Calculated properties

the gas-phase reaction Zn(acac)2(NHMe2) → Zn(acac)2 + HNMe2, acac: acetylacetonato; PBE0-D3(BJ) (remark: not checked against measurements); bond strength as the dissociation enthalpy at T = 298 K 48.4 kJ/mol; molar reaction entropy Δ_rS_m at 298 K and 1 bar 147 J/(mol K)
the reaction CH3N(C)CH2CN(CH2)CH3* + O* → CH3N(C)CH2CN(CH)CH3* + OH* on Ni(111); optB88-vdW//rev-vdW-DF2 (remark: not checked against measurements); energy change of the surface reaction, each species adsorbed on its own 0.23 eV
Ti2Rh (I4/mmm); PBEsol (remark: not checked against measurements); squared Drude plasma frequency (ħω_p)² along a 18.9 eV²; ħ²ω_p² (Drude, E ∥ c) 11.3 eV²
a-Si3N4 with 4.3 NH2/nm² and 4.3 NH/nm², reaction N-H* + HfCl4 → N-HfCl3* + HCl at a full inhibitor layer of pivalic acid (bound by tBuCOOH + NH2* → C5H9O2* + NH3; 3.4 per nm²), 1.16 nm² cell; ωB97M-V//r2SCAN+rVV10 (remark: not checked against measurements; from a constrained structure, not a true saddle; its edge-sharing tetrahedra may be unusually reactive; one patch of a glass that a learned potential made; the slab has a lower form); TS energy relative to separated reactants 2.81 eV; E_a from the adsorbed state 3.25 eV; ΔE_TS, inhibited minus uninhibited surface, each at its best site 4.13 eV
amorphous In-Zn-O with In:Zn = 5:1, In atom (neighbours O at 2.12, 2.17, 2.20, 2.24, 2.26 and 2.34 Å; nearest metal Zn at 3.09 Å; 5.13 Å from the defect) at an O vacancy (charge +1; the missing O was bonded to 3 In; nearest metals In at 2.1 Å, In at 2.5 Å, In at 2.6 Å, In at 3.1 Å and In at 3.3 Å); HSE06 on r2SCAN geometries (remark: not checked against measurements; a learned potential made the glass; it may ionize in a larger cell; this method's Ga and In couplings were 30 to 70% too small in two measured radicals; the isotropic part lacks core polarization; this form is never the stable one in HSE06); a_iso(¹¹⁵In) 262 MHz; A_min(¹¹⁵In) (hyperfine principal value of smallest magnitude) 259 MHz; ¹¹⁵In hyperfine coupling tensor principal component (intermediate in magnitude) 259 MHz; ¹¹⁵In A-tensor principal value (largest by absolute value) 268 MHz
a-HfO2 with a surface OH coverage of 6.7 per nm², reaction O-H* + Hf(NMe2)4 → O-Hf(NMe2)3* + HNMe2 (Hf(NMe2)4 = tetrakis(dimethylamido)hafnium) at a full inhibitor layer of (dimethylamino)trimethylsilane (bound by SiMe3(NMe2) + H* → SiC3H9* + C2H7N; 2.5 per nm²), 1.19 nm² cell, gas at 10 Pa; transition-state theory on r2SCAN+rVV10 (remark: not checked against measurements; a surface atom is drawn up, over an unknown barrier; one patch of a glass that a learned potential made; the top may be a constrained point on the way into the layer; with estimated vibrations); log10(net TOF / s⁻¹) at 150 °C, without competing reactions -14.2; log10(net TOF / s⁻¹) at 250 °C, without competing reactions -12.6; log10(net TOF / s⁻¹) at 350 °C, without competing reactions -11.4
gaseous SnH2(thf)⁺, doublet, in loosely held pieces, cation of: dihydrido(tetrahydrofuran)tin; ωB97X-D3(BJ); smallest Sn–H separation 2.558 Å; internuclear separation R(Sn–O) 2.177 Å
Ti(OiPr)4 adsorbed on a free monolayer of MoS2, with one top S in 16 missing, coverage 0.72 per nm², intact; r2SCAN+rVV10; surface deformation energy 0.00 eV; energy cost of distorting the adsorbate from its free geometry to its adsorbed geometry 0.04 eV; adsorbate-surface interaction energy relative to the deformed fragments -1.09 eV; nonlocal dispersion contribution to the adsorption energy -0.83 eV
formation of MoN* and HCl* from Mo(HCl)N* on the Mo/N-terminated (001) facet of β-phase Mo2N; RPBE//rev-vdW-DF2; intrinsic activation energy of the surface step, from the adsorbed reactant 0.41 eV
clean Mo(110), F atom (in F4W; bonded to W, and to Mo of the surface; one of 3 alike) of the adsorbed product of the step WF5* → WF4* + F* (earlier: WF6 dissociates at its bond to F), coverage 0.89 per nm²; RPBE ΔSCF on r2SCAN+rVV10 geometries (remark: its lab check passed, but had no case like this; the product may have lower forms); F 1s binding energy (referenced to the Fermi level, calibrated to one measured line) 684.81 eV
reaction SiCl2OC(CH3)(CHC(CH3)(O))* → acac* + SiCl2* on Ni/Si-terminated NiSi(010) (axes b < a < c), acac: acetylacetonate; r2SCAN+rVV10//rev-vdW-DF2 (remark: the same calculation in rev-vdW-DF2 missed its lab check; the barrier may be too low, as DFT didn't follow the whole path); intrinsic activation energy of the surface step, from the adsorbed reactant 0.37 eV
amorphous SiO2 with 4.1 OH per nm², N atom (in a molecule with no bond to the surface; bonded to 2 H and C; accepting an H bond from O) of intact adsorbed (3-aminopropyl)triethoxysilane, coverage 0.69 per nm²; r2SCAN on r2SCAN+rVV10 geometries (remark: one small patch, and a learned potential made the glass; the surface is metastable, as it has a lower form); Bader charge on N in the ground state -1.22 e; Bader charge on N in the core-hole state, including the charge of the hole -1.26 e; Bader electrons gained by the adsorbate upon core-hole creation (overestimates the charge transfer) 0.12
clean Ru(0001) vs. amorphous SiO2 with 4.1 OH/nm², initial uptake of (1,3-cyclohexadiene)(p-cymene)ruthenium after the inhibitor bis(dimethylamino)dimethylsilane (100 Pa; a layer with a one-molecule gap in each cell wherever it stays), precursor at 10 Pa; transition-state theory on r2SCAN+rVV10 (no better than guessing on published processes) (remark: this method missed its lab check on sticking probabilities; first steps on ideal surfaces, not a film's selectivity; one patch of a glass that a learned potential made; the limits are for a further step that takes 1 s or no time; the slab has a lower form; this approach missed its lab check on selectivity; uptake on Ru(0001) is rough; uptake on SiO2 is rough); lower limit of log10 r_uptake(Ru(0001)) − log10 r_uptake(SiO2) at 150 °C 6.5; lower limit of log10 r_uptake(Ru(0001)) − log10 r_uptake(SiO2) at 250 °C 5.4; lower limit of log10 r_uptake(Ru(0001)) − log10 r_uptake(SiO2) at 350 °C 4.7; upper limit of log10 of the uptake rate on Ru(0001) over that on SiO2 at 150 °C 18.7; upper limit of log10 of the uptake rate on Ru(0001) over that on SiO2 at 250 °C 16.6; upper limit of log10 of the uptake rate on Ru(0001) over that on SiO2 at 350 °C 16.2
hydroxylated α-Al2O3(0001), with 15.3 bridging OH per nm², intact adsorbed ZnMe2, coverage 0.73 per nm²; r2SCAN on r2SCAN+rVV10 geometries; ΔE_vac (adsorbate-covered minus adsorbate-free surface) 0.50 eV
SiC (P6_3mc), Si recoil, 4H polytype, on one of the polytype's inequivalent sites, bonded to 4 C, 192-atom cell at 0 K, kicked about 3° off [10-10], 17° from pointing at a bonded neighbour, on a line that passes 0.5 Å from the C atom 1.8 Å ahead, one trajectory after a recoil of 24.8 eV; PBEsol on r2SCAN geometries (remark: not checked against measurements); maximum potential energy along the trajectory relative to the perfect crystal 19.83 eV
Pt (Fm-3m), free-standing (111) slab, 4.07 nm thick,, 18 atomic layers; RPBE on rescaled PBEsol geometries (remark: not checked against measurements); formation energy per atom relative to the parent bulk crystal at 0 K 0.061 eV atom⁻¹; (E − E_bulk)/A at 0 K (A the nominal surface area) 1.27 J/m2